## SnCuSm3S7 (space group P63, no. 173)
r2SCAN shifted to the HSE06 gap results
long-wavelength index of refraction: 2.59
ion-clamped dielectric constant: 6.71
589 nm refractive index: 2.77
birefringence Δn at long wavelengths: 0.045
birefringence at 589 nm: 0.067
photon energy hν at the 1 per micron onset of direct absorption: 2.85 eV